Simulation summary

Compound	Symmetry	Method	Result	lab value
CsScP₂Se₄S₃	C2	r²SCAN+rVV10 shifted to the HSE06 gap	n(0) 2.34; clamped-ion dielectric permittivity ε(∞) 5.46; refractive index at a wavelength of 589 nm 2.50; long-wavelength refractive-index anisotropy 0.113; optical birefringence at 589 nm 0.176; lowest photon energy with direct absorption coefficient α_dir ≥ 1 μm⁻¹ 2.62 eV	-
C₂₆H₃₂F₂S₂	P1̄	r²SCAN+rVV10 shifted to the HSE06 gap	n(0) 1.84; clamped-ion dielectric permittivity ε(∞) 3.40; refractive index at a wavelength of 589 nm 1.97; long-wavelength refractive-index anisotropy 0.484; optical birefringence at 589 nm 0.726; lowest photon energy with direct absorption coefficient α_dir ≥ 1 μm⁻¹ 2.99 eV	-
Ge₂SeS₃	Cm	r²SCAN+rVV10 shifted to the HSE06 gap	n(0) 2.25; clamped-ion dielectric permittivity ε(∞) 5.08; refractive index at a wavelength of 589 nm 2.36; long-wavelength refractive-index anisotropy 0.320; optical birefringence at 589 nm 0.355; ν_d 16	-
Sr6PN2I3	C2/m	r²SCAN+rVV10 shifted to the HSE06 gap	n(0) 2.26; clamped-ion dielectric permittivity ε(∞) 5.09; refractive index at a wavelength of 589 nm 2.42; long-wavelength refractive-index anisotropy 0.032; optical birefringence at 589 nm 0.025; lowest photon energy with direct absorption coefficient α_dir ≥ 1 μm⁻¹ 2.74 eV	-
CsOH	Pnma	r²SCAN shifted to the HSE06 gap	n(0) 1.66; clamped-ion dielectric permittivity ε(∞) 2.76; refractive index at a wavelength of 589 nm 1.68; long-wavelength refractive-index anisotropy 0.006; optical birefringence at 589 nm 0.007; ν_d 46	-
SrTb₂Se₄	Pnma	r²SCAN+rVV10 shifted to the HSE06 gap	n(0) 2.51; clamped-ion dielectric permittivity ε(∞) 6.31; refractive index at a wavelength of 589 nm 2.71; long-wavelength refractive-index anisotropy 0.057; optical birefringence at 589 nm 0.078; lowest photon energy with direct absorption coefficient α_dir ≥ 1 μm⁻¹ 2.83 eV	-
CdPaBr₆	C2/m	r²SCAN+rVV10 shifted to the HSE06 gap	n(0) 1.90; clamped-ion dielectric permittivity ε(∞) 3.62; refractive index at a wavelength of 589 nm 1.94; long-wavelength refractive-index anisotropy 0.047; optical birefringence at 589 nm 0.054; ν_d 30	-
Na3Cr2VO6	C2/m	r²SCAN+U shifted to the HSE06 gap	n(0) 1.95; clamped-ion dielectric permittivity ε(∞) 3.80; refractive index at a wavelength of 589 nm 1.99; long-wavelength refractive-index anisotropy 0.175; optical birefringence at 589 nm 0.197; ν_d 30	-
Bi₃AlTe₆	Cmc2₁	r²SCAN+rVV10 shifted to the HSE06 gap	n(0) 4.47; clamped-ion dielectric permittivity ε(∞) 20.0; refractive index at a wavelength of 589 nm 5.32; long-wavelength refractive-index anisotropy 0.519; optical birefringence at 589 nm 0.270; lowest photon energy with direct absorption coefficient α_dir ≥ 1 μm⁻¹ 1.02 eV	-
Ca6N3HI2	P-3m1	r²SCAN shifted to the HSE06 gap	n(0) 2.22; clamped-ion dielectric permittivity ε(∞) 4.91; refractive index at a wavelength of 589 nm 2.34; long-wavelength refractive-index anisotropy 0.064; optical birefringence at 589 nm 0.086; ν_d 13	-
Bi5CuS8	C2	r²SCAN shifted to the HSE06 gap	n(0) 3.50; clamped-ion dielectric permittivity ε(∞) 12.2; refractive index at a wavelength of 589 nm 4.43; long-wavelength refractive-index anisotropy 0.278; optical birefringence at 589 nm 0.646; lowest photon energy with direct absorption coefficient α_dir ≥ 1 μm⁻¹ 1.57 eV	-
C₁₅H₁₃ClN₄O	P1̄	r²SCAN+rVV10 shifted to the HSE06 gap	n(0) 1.79; clamped-ion dielectric permittivity ε(∞) 3.19; refractive index at a wavelength of 589 nm 1.84; long-wavelength refractive-index anisotropy 0.466; optical birefringence at 589 nm 0.533; ν_d 21	-
AgIn2F7	R-3m	r²SCAN shifted to the HSE06 gap	n(0) 1.59; clamped-ion dielectric permittivity ε(∞) 2.52; refractive index at a wavelength of 589 nm 1.60; long-wavelength refractive-index anisotropy 0.008; optical birefringence at 589 nm 0.008; lowest photon energy with direct absorption coefficient α_dir ≥ 1 μm⁻¹ 3.74 eV	-
Ni₂(SeO₃)F₂	Pnma	r²SCAN+U shifted to the HSE06 gap	n(0) 1.83; clamped-ion dielectric permittivity ε(∞) 3.34; refractive index at a wavelength of 589 nm 1.86; long-wavelength refractive-index anisotropy 0.112; optical birefringence at 589 nm 0.122; ν_d 39	-
Ag2CdSiSeS3	Cm	r²SCAN shifted to the HSE06 gap	n(0) 2.43; clamped-ion dielectric permittivity ε(∞) 5.89; refractive index at a wavelength of 589 nm 2.65; long-wavelength refractive-index anisotropy 0.068; optical birefringence at 589 nm 0.092; lowest photon energy with direct absorption coefficient α_dir ≥ 1 μm⁻¹ 2.11 eV	-
TiO(SO₄)·H₂O	P2₁2₁2₁	r²SCAN shifted to the HSE06 gap	n(0) 1.82; clamped-ion dielectric permittivity ε(∞) 3.30; refractive index at a wavelength of 589 nm 1.87; long-wavelength refractive-index anisotropy 0.192; optical birefringence at 589 nm 0.226; ν_d 22	-
FrBi(SO₄)₂	R3̄	r²SCAN shifted to the HSE06 gap	n(0) 1.70; clamped-ion dielectric permittivity ε(∞) 2.90; refractive index at a wavelength of 589 nm 1.73; long-wavelength refractive-index anisotropy 0.011; optical birefringence at 589 nm 0.012; ν_d 42	-
Ga2SiS	I-42d	r²SCAN shifted to the HSE06 gap	n(0) 3.10; clamped-ion dielectric permittivity ε(∞) 9.61; refractive index at a wavelength of 589 nm 3.63; long-wavelength refractive-index anisotropy 0.095; optical birefringence at 589 nm 0.240; lowest photon energy with direct absorption coefficient α_dir ≥ 1 μm⁻¹ 2.28 eV	-
Cu(SO₄)₂	C2/m	r²SCAN+rVV10 shifted to the HSE06 gap	n(0) 3.36; clamped-ion dielectric permittivity ε(∞) 11.3; long-wavelength refractive-index anisotropy 2.929; optical birefringence at 589 nm 4.593; lowest photon energy with direct absorption coefficient α_dir ≥ 1 μm⁻¹ 0.70 eV; calculated offset of the absorption onset above the band gap 0.01 eV	-
Sc₂O₃	R3̄	r²SCAN shifted to the HSE06 gap	n(0) 1.96; clamped-ion dielectric permittivity ε(∞) 3.86; refractive index at a wavelength of 589 nm 2.00; long-wavelength refractive-index anisotropy 0.081; optical birefringence at 589 nm 0.086; ν_d 39	Sc2O3 (Ia-3): electronic permittivity = 3.96 (square of refractive index); Sc2O3 (cubic, Ia-3): refractive index = 1.9943 (at 589 nm)
Sr₂Ca₃Sb₄	P2₁/c	r²SCAN+rVV10 shifted to the HSE06 gap	n(0) 3.28; clamped-ion dielectric permittivity ε(∞) 10.8; refractive index at a wavelength of 589 nm 4.02; long-wavelength refractive-index anisotropy 0.228; optical birefringence at 589 nm 0.704; lowest photon energy with direct absorption coefficient α_dir ≥ 1 μm⁻¹ 0.77 eV	-
MoBr₃	P6₃/mcm	r²SCAN+U+rVV10 shifted to the HSE06 gap	n(0) 2.18; clamped-ion dielectric permittivity ε(∞) 4.74; refractive index at a wavelength of 589 nm 2.30; long-wavelength refractive-index anisotropy 0.174; optical birefringence at 589 nm 0.221; ν_d 11	-
C₃₁H₃₄Co₃O₆P₃	P1	r²SCAN+rVV10 shifted to the HSE06 gap	n(0) 1.87; clamped-ion dielectric permittivity ε(∞) 3.51; refractive index at a wavelength of 589 nm 1.95; long-wavelength refractive-index anisotropy 0.045; optical birefringence at 589 nm 0.030; ν_d 12	-
C12H22BN	P21	r²SCAN+rVV10 shifted to the HSE06 gap	n(0) 1.64; clamped-ion dielectric permittivity ε(∞) 2.69; refractive index at a wavelength of 589 nm 1.66; long-wavelength refractive-index anisotropy 0.016; optical birefringence at 589 nm 0.017; ν_d 68	-